Relaxed structures from a DFT study of the etch step (*N)2(*NH)SiH + HF(g) + NH3(g) → (*N)(*NH)SiHF + *NH + NH3(g) (HF breaking the Si-N back bond (to *N), with NH3 as the proton's relay) on β-Si3N4(0001) with 6.0 Si-H and 6.0 NH per nm²

They can include metastable forms, forms that only their symmetry keeps from distorting, and reference structures, such as a clean host or a free molecule. Many lattices were held, and may come from another functional. Learned potentials proposed many of the starting structures, and made any amorphous part.

A slab (1 F, 40 H, 61 N and 45 Si atoms), relaxed in r2SCAN+rVV10 with the first 60 atoms held:
147
Lattice="13.1581 0 0 -6.5791 11.3953 0 0 0 25" pbc="T T F"
H 10.907 0.976 6
H 6.859 1.361 6
H 1.971 1.461 6
H 4.328 4.775 6
H 0.28 5.159 6
H 8.55 5.26 6
H -2.251 8.573 6
H 6.859 8.958 6
H 1.971 9.058 6
H 4.546 1.866 6.36
H -0.657 2.727 6.36
H 9.269 3.005 6.359
H -2.033 5.664 6.36
H 5.922 6.525 6.36
H 2.689 6.803 6.359
H 4.546 9.463 6.36
H -0.657 10.323 6.36
H -3.89 10.602 6.359
N 8.772 0 7.197
Si 10.487 0.212 7.197
Si 7.731 1.379 7.197
Si 1.52 2.207 7.197
N -0.203 2.392 7.197
N 4.609 2.426 7.197
N 8.752 2.779 7.197
N 2.193 3.798 7.197
Si 3.908 4.011 7.197
Si 1.152 5.177 7.197
Si 8.099 6.006 7.197
N -1.97 6.225 7.197
N 6.376 6.191 7.197
N 2.173 6.577 7.197
N -4.386 7.597 7.197
Si -2.672 7.809 7.197
Si 7.731 8.975 7.197
Si 1.52 9.804 7.197
N -0.203 9.989 7.197
N 4.609 10.023 7.197
N -4.406 10.375 7.197
N 4.386 0 8.649
N 10.985 1.02 8.649
N 1.97 1.372 8.649
N 6.783 1.406 8.649
Si 5.059 1.591 8.649
Si -1.152 2.42 8.649
Si 9.251 3.586 8.649
N -2.193 3.799 8.649
N 4.406 4.818 8.649
N 0.203 5.205 8.649
N 8.549 5.171 8.649
Si -1.52 5.389 8.649
Si 5.427 6.218 8.649
Si 2.672 7.384 8.649
N 4.386 7.597 8.649
N -2.173 8.617 8.649
N 1.97 8.969 8.649
N 6.782 9.003 8.649
Si 5.059 9.188 8.649
Si -1.152 10.017 8.649
Si -3.908 11.183 8.649
N 8.772 0.001 10.113
Si 10.489 0.2 10.093
Si 7.74 1.389 10.096
Si 1.508 2.211 10.092
N -0.216 2.39 10.095
N 4.616 2.411 10.105
N 8.76 2.792 10.102
N 2.192 3.798 10.118
Si 3.91 3.999 10.094
Si 1.16 5.186 10.094
Si 8.089 6.009 10.096
N -1.96 6.213 10.101
N 6.36 6.191 10.103
N 2.183 6.59 10.103
N -4.385 7.597 10.112
Si -2.667 7.797 10.096
Si 7.741 8.982 10.093
Si 1.508 9.81 10.093
N -0.219 9.991 10.104
N 4.616 10.009 10.102
N -4.397 10.39 10.104
N 10.974 1.014 11.532
N 1.97 1.387 11.537
N 6.798 1.397 11.541
N 4.38 4.82 11.535
N 0.214 5.195 11.535
N 8.556 5.186 11.534
N -2.188 8.608 11.54
N 1.982 8.99 11.532
N 6.795 8.989 11.533
Si 5.082 1.589 11.57
Si -1.165 2.407 11.552
Si 9.246 3.602 11.568
N -2.191 3.798 11.649
Si -1.507 5.388 11.567
Si 5.418 6.205 11.566
Si 2.667 7.405 11.563
Si 5.08 9.189 11.566
Si -1.161 9.997 11.57
Si -3.916 11.197 11.57
N 4.387 7.599 11.679
N -2.192 11.394 11.686
N -0.158 2.393 12.944
N 6.431 6.167 12.949
Si 10.482 0.255 13.008
Si 7.718 1.365 13.012
Si 1.545 2.208 12.996
N 4.595 2.489 12.951
N 8.729 2.744 12.959
Si 3.895 4.052 13.008
Si 1.122 5.165 13.004
Si 8.138 5.988 13.013
N -1.987 6.263 12.96
N 2.129 6.547 12.95
Si -2.677 7.828 13.011
Si 7.706 8.94 13.005
Si 1.564 9.8 13.004
N -0.142 9.963 12.953
N 4.607 10.086 12.951
N -4.459 10.34 12.956
N 8.778 0.004 13.161
N 2.186 3.805 13.18
N -4.384 7.593 13.158
H -0.614 2.907 13.691
H 4.564 1.936 13.799
H 9.283 2.97 13.782
H -2.109 5.661 13.772
H 5.974 6.489 13.793
H 2.642 6.781 13.791
H 4.523 9.515 13.784
H -0.595 10.3 13.793
H -3.899 10.525 13.78
H 10.96 1.031 14.173
H 1.977 1.406 14.169
H 6.796 1.374 14.171
H 4.367 4.834 14.173
H 0.212 5.186 14.171
H 8.567 5.191 14.176
H -2.208 8.625 14.168
H 2.012 8.998 14.165
H 6.787 8.956 14.166
F 10.895 3.887 14.998
H -1.491 3.473 15.489
H -0.179 1.857 15.761
H 0.58 3.306 15.798
N -0.26 2.814 16.094
H -0.265 2.795 17.107

A slab (1 F, 37 H, 60 N and 45 Si atoms), relaxed in r2SCAN+rVV10 with the first 60 atoms held:
143
Lattice="13.1581 0 0 -6.5791 11.3953 0 0 0 25" pbc="T T F"
H 10.907 0.976 6
H 6.859 1.361 6
H 1.971 1.461 6
H 4.328 4.775 6
H 0.28 5.159 6
H 8.55 5.26 6
H -2.251 8.573 6
H 6.859 8.958 6
H 1.971 9.058 6
H 4.546 1.866 6.36
H -0.657 2.727 6.36
H 9.269 3.005 6.359
H -2.033 5.664 6.36
H 5.922 6.525 6.36
H 2.689 6.803 6.359
H 4.546 9.463 6.36
H -0.657 10.323 6.36
H -3.89 10.602 6.359
N 8.772 0 7.197
Si 10.487 0.212 7.197
Si 7.731 1.379 7.197
Si 1.52 2.207 7.197
N -0.203 2.392 7.197
N 4.609 2.426 7.197
N 8.752 2.779 7.197
N 2.193 3.798 7.197
Si 3.908 4.011 7.197
Si 1.152 5.177 7.197
Si 8.099 6.006 7.197
N -1.97 6.225 7.197
N 6.376 6.191 7.197
N 2.173 6.577 7.197
N -4.386 7.597 7.197
Si -2.672 7.809 7.197
Si 7.731 8.975 7.197
Si 1.52 9.804 7.197
N -0.203 9.989 7.197
N 4.609 10.023 7.197
N -4.406 10.375 7.197
N 4.386 0 8.649
N 10.985 1.02 8.649
N 1.97 1.372 8.649
N 6.783 1.406 8.649
Si 5.059 1.591 8.649
Si -1.152 2.42 8.649
Si 9.251 3.586 8.649
N -2.193 3.799 8.649
N 4.406 4.818 8.649
N 0.203 5.205 8.649
N 8.549 5.171 8.649
Si -1.52 5.389 8.649
Si 5.427 6.218 8.649
Si 2.672 7.384 8.649
N 4.386 7.597 8.649
N -2.173 8.617 8.649
N 1.97 8.969 8.649
N 6.782 9.003 8.649
Si 5.059 9.188 8.649
Si -1.152 10.017 8.649
Si -3.908 11.183 8.649
N 8.775 0.015 10.107
Si 10.492 0.207 10.093
Si 7.737 1.395 10.095
Si 1.487 2.181 10.141
N -0.232 2.416 10.101
N 4.604 2.406 10.1
N 8.756 2.799 10.104
Si 3.907 3.997 10.11
Si 1.161 5.172 10.11
Si 8.085 6.008 10.092
N -1.957 6.219 10.1
N 6.362 6.204 10.098
N 2.187 6.581 10.098
N 8.774 7.587 10.119
Si -2.668 7.8 10.091
Si 7.741 8.967 10.086
Si 1.517 9.823 10.083
N -0.208 9.993 10.093
N 4.622 10.018 10.1
N -4.346 10.324 10.065
N 2.192 3.768 10.171
N 10.975 1.035 11.53
N 1.818 1.194 11.548
N 6.79 1.415 11.535
Si -1.203 2.467 11.54
N 4.411 4.818 11.548
N 8.54 5.196 11.536
N -2.178 8.616 11.529
N 1.988 9.012 11.516
N 6.805 9.027 11.539
Si -3.852 11.115 11.515
Si 5.075 1.597 11.565
Si 9.223 3.62 11.565
N 0.225 5.205 11.552
Si -1.488 5.411 11.567
Si 5.42 6.219 11.561
Si 2.657 7.424 11.552
Si 5.076 9.193 11.565
Si -1.135 9.994 11.557
N -2.165 11.391 11.648
N 10.938 3.84 11.66
N 4.385 7.605 11.662
N -0.159 2.502 12.902
N 4.53 2.452 12.939
N 6.445 6.233 12.937
N 2.084 6.634 12.947
N -0.135 9.964 12.947
N 4.546 10.075 12.936
N -4.335 10.275 12.932
Si 10.462 0.262 12.998
Si 0.899 1.162 13.005
Si 7.693 1.37 13.013
N 8.702 2.756 12.952
Si 8.138 6.005 13.01
N -1.967 6.296 12.954
Si -2.665 7.852 13.006
Si 7.729 8.938 13.004
Si 1.572 9.806 12.999
Si 3.985 4.073 13.056
Si 1.124 5.215 13.052
N 8.763 0.022 13.15
N -4.366 7.593 13.167
H 0.068 0.005 13.309
N 2.312 4.05 13.417
H 4.218 1.84 13.684
H 2.687 6.771 13.75
H -3.689 10.374 13.707
H -0.658 2.722 13.756
H 9.19 3.011 13.802
H -1.983 5.746 13.804
H 5.972 6.487 13.794
H 4.477 9.517 13.778
H -0.588 10.302 13.787
H 2.02 3.226 13.918
H 4.678 4.791 14.149
H 10.959 1.035 14.159
H 6.775 1.391 14.171
H 0.15 5.217 14.165
H 8.558 5.191 14.171
H -2.192 8.643 14.164
H 2.021 9.022 14.167
H 6.818 9.022 14.165
F 1.83 1.367 14.315

A slab (1 F, 37 H, 60 N and 45 Si atoms), relaxed in r2SCAN+rVV10 with the first 60 atoms held:
143
Lattice="13.1581 0 0 -6.5791 11.3953 0 0 0 25" pbc="T T F"
H 10.907 0.976 6
H 6.859 1.361 6
H 1.971 1.461 6
H 4.328 4.775 6
H 0.28 5.159 6
H 8.55 5.26 6
H -2.251 8.573 6
H 6.859 8.958 6
H 1.971 9.058 6
H 4.546 1.866 6.36
H -0.657 2.727 6.36
H 9.268 3.005 6.359
H -2.033 5.664 6.36
H 5.922 6.525 6.36
H 2.69 6.803 6.359
H 4.546 9.463 6.36
H -0.657 10.323 6.36
H -3.89 10.602 6.359
N 8.772 0 7.197
Si 10.487 0.212 7.197
Si 7.731 1.378 7.197
Si 1.52 2.207 7.197
N -0.203 2.392 7.197
N 4.609 2.426 7.197
N 8.752 2.779 7.197
N 2.193 3.798 7.197
Si 3.908 4.011 7.197
Si 1.152 5.177 7.197
Si 8.099 6.006 7.197
N -1.97 6.225 7.197
N 6.376 6.19 7.197
N 2.173 6.577 7.197
N -4.386 7.597 7.197
Si -2.672 7.809 7.197
Si 7.731 8.975 7.197
Si 1.52 9.804 7.197
N -0.203 9.989 7.197
N 4.609 10.023 7.197
N -4.406 10.375 7.197
N 4.386 0 8.649
N 10.985 1.02 8.649
N 1.97 1.372 8.649
N 6.782 1.406 8.649
Si 5.059 1.591 8.649
Si -1.152 2.42 8.649
Si 9.251 3.586 8.649
N -2.193 3.798 8.649
N 4.406 4.818 8.649
N 0.203 5.205 8.649
N 8.549 5.171 8.649
Si -1.52 5.39 8.649
Si 5.427 6.218 8.649
Si 2.672 7.384 8.649
N 4.386 7.597 8.649
N -2.173 8.617 8.649
N 1.97 8.969 8.649
N 6.782 9.003 8.649
Si 5.059 9.188 8.649
Si -1.152 10.017 8.649
Si -3.908 11.183 8.649
N 8.775 0.016 10.118
Si 10.494 0.213 10.101
Si 7.732 1.397 10.099
Si 1.509 2.207 10.098
N -0.219 2.415 10.119
N 4.602 2.412 10.098
N 8.765 2.793 10.106
N 2.187 3.797 10.129
Si 3.9 3.999 10.098
Si 1.159 5.185 10.099
Si 8.081 5.995 10.098
N -1.965 6.215 10.099
N 6.35 6.17 10.112
N 2.179 6.594 10.103
N 8.766 7.575 10.11
Si -2.679 7.8 10.09
Si 7.744 8.963 10.085
Si 1.512 9.823 10.086
N -0.213 9.991 10.099
N 4.617 10.018 10.103
N -4.352 10.323 10.077
N 1.936 1.28 11.46
N 6.777 1.417 11.538
N 0.208 5.213 11.543
N 8.559 5.182 11.537
Si 2.672 7.432 11.546
N -2.202 8.62 11.529
N 1.988 9.01 11.522
N 6.793 8.975 11.523
Si -3.888 11.146 11.54
N 10.981 1.031 11.552
Si 5.054 1.598 11.571
Si -1.147 2.428 11.587
Si 9.248 3.602 11.57
N 4.341 4.817 11.555
Si -1.514 5.404 11.566
Si 5.402 6.189 11.576
Si 5.084 9.187 11.559
Si -1.158 9.997 11.56
N -2.187 3.809 11.676
N 4.39 7.6 11.668
N -2.182 11.391 11.661
H 1.135 1.215 12.085
N 4.512 2.47 12.945
N -1.993 6.298 12.947
N 2.124 6.628 12.95
N -0.153 9.948 12.949
N 4.599 10.085 12.945
N -4.463 10.332 12.934
Si 10.446 0.237 12.996
Si 7.686 1.365 13.012
N 8.714 2.738 12.953
Si 3.833 4.036 13.024
Si 1.089 5.289 13.024
Si 8.132 5.992 13.007
N 6.425 6.149 12.952
Si -2.697 7.861 13.006
Si 7.697 8.946 13.003
Si 1.549 9.794 13.003
N 8.75 0.004 13.147
N -0.212 2.302 13.069
N 8.76 7.594 13.15
N 2.11 3.917 13.312
H 4.189 1.838 13.671
H -0.893 1.939 13.741
H 9.195 2.995 13.806
H -2.046 5.737 13.789
H 5.959 6.395 13.816
H 2.689 6.804 13.771
H 4.543 9.524 13.786
H -0.617 10.256 13.795
H -4.138 10.738 13.803
Si 1.166 2.698 14.019
H 10.901 0.995 14.191
H 6.775 1.388 14.174
H 4.367 4.822 14.161
H 8.574 5.195 14.172
H 0.143 5.326 14.159
H -2.225 8.639 14.169
H 2.005 9.011 14.17
H 6.782 8.981 14.164
F 2.1 1.433 14.376
H 0.635 3.05 15.352

A slab (1 F, 37 H, 60 N and 45 Si atoms), relaxed in r2SCAN+rVV10 with the first 60 atoms held:
143
Lattice="13.1581 0 0 -6.5791 11.3953 0 0 0 25" pbc="T T F"
H 10.907 0.976 6
H 6.859 1.361 6
H 1.971 1.461 6
H 4.328 4.775 6
H 0.28 5.159 6
H 8.55 5.26 6
H -2.251 8.573 6
H 6.859 8.958 6
H 1.971 9.058 6
H 4.546 1.866 6.36
H -0.657 2.727 6.36
H 9.269 3.005 6.359
H -2.033 5.664 6.36
H 5.922 6.525 6.36
H 2.689 6.803 6.359
H 4.546 9.463 6.36
H -0.657 10.323 6.36
H -3.89 10.602 6.359
N 8.772 0 7.197
Si 10.487 0.212 7.197
Si 7.731 1.379 7.197
Si 1.52 2.207 7.197
N -0.203 2.392 7.197
N 4.609 2.426 7.197
N 8.752 2.779 7.197
N 2.193 3.798 7.197
Si 3.908 4.011 7.197
Si 1.152 5.177 7.197
Si 8.099 6.006 7.197
N -1.97 6.225 7.197
N 6.376 6.191 7.197
N 2.173 6.577 7.197
N -4.386 7.597 7.197
Si -2.672 7.809 7.197
Si 7.731 8.975 7.197
Si 1.52 9.804 7.197
N -0.203 9.989 7.197
N 4.609 10.023 7.197
N -4.406 10.375 7.197
N 4.386 0 8.649
N 10.985 1.02 8.649
N 1.97 1.372 8.649
N 6.783 1.406 8.649
Si 5.059 1.591 8.649
Si -1.152 2.42 8.649
Si 9.251 3.586 8.649
N -2.193 3.799 8.649
N 4.406 4.818 8.649
N 0.203 5.205 8.649
N 8.549 5.171 8.649
Si -1.52 5.389 8.649
Si 5.427 6.218 8.649
Si 2.672 7.384 8.649
N 4.386 7.597 8.649
N -2.173 8.617 8.649
N 1.97 8.969 8.649
N 6.782 9.003 8.649
Si 5.059 9.188 8.649
Si -1.152 10.017 8.649
Si -3.908 11.183 8.649
N 8.777 0.015 10.106
Si 10.495 0.208 10.095
Si 7.739 1.395 10.093
Si 1.484 2.179 10.139
N -0.231 2.415 10.099
N 4.601 2.406 10.1
N 8.757 2.799 10.103
Si 3.905 3.997 10.109
Si 1.162 5.173 10.109
Si 8.087 6.009 10.091
N -1.958 6.217 10.1
N 6.363 6.201 10.097
N 2.189 6.58 10.097
N 8.773 7.59 10.121
Si -2.668 7.8 10.091
Si 7.739 8.971 10.09
Si 1.517 9.825 10.082
N -0.208 9.996 10.091
N 4.622 10.017 10.101
N -4.35 10.33 10.068
N 2.19 3.767 10.176
N 10.979 1.033 11.534
N 6.789 1.413 11.531
Si -1.197 2.46 11.541
N 4.408 4.818 11.548
N 8.543 5.196 11.534
Si 2.661 7.428 11.547
N -2.172 8.612 11.528
N 1.986 9.012 11.511
N 6.805 9.033 11.546
Si -3.858 11.114 11.523
N 1.809 1.193 11.554
Si 5.076 1.593 11.56
Si 9.225 3.618 11.564
N 0.227 5.211 11.552
Si -1.488 5.407 11.566
Si 5.423 6.218 11.559
Si 5.074 9.195 11.569
Si -1.134 9.993 11.557
N -2.167 11.39 11.649
N 10.941 3.834 11.661
N 4.389 7.602 11.656
N -0.15 2.535 12.901
N 4.54 2.456 12.934
N 6.446 6.226 12.935
N 2.086 6.644 12.944
N -0.132 9.963 12.944
N 4.509 10.06 12.931
N -4.315 10.266 12.94
Si 10.462 0.26 13.003
Si 7.692 1.37 13.008
N 8.696 2.759 12.951
Si 1.125 5.23 13.05
Si 8.14 6.004 13.008
N -1.965 6.289 12.955
Si -2.663 7.846 13.003
Si 7.73 8.941 13.012
Si 1.579 9.806 12.997
N 8.759 0.025 13.145
Si 1.023 1.313 13.078
Si 3.998 4.076 13.056
N -4.363 7.592 13.165
N 2.32 4.064 13.421
F 0.124 0.108 13.649
H 4.343 1.855 13.725
H -0.661 2.757 13.749
H 2.691 6.781 13.746
H -3.617 10.301 13.674
H 9.205 2.994 13.794
H -2.013 5.731 13.798
H 5.981 6.52 13.784
H 4.573 9.55 13.802
H -0.583 10.297 13.787
H 2.043 3.288 14.003
H 10.929 1.045 14.165
H 6.771 1.39 14.165
H 1.955 1.517 14.208
H 4.692 4.778 14.159
H 0.161 5.224 14.171
H 8.562 5.19 14.168
H -2.189 8.638 14.161
H 2.015 9.024 14.169
H 6.817 8.973 14.17
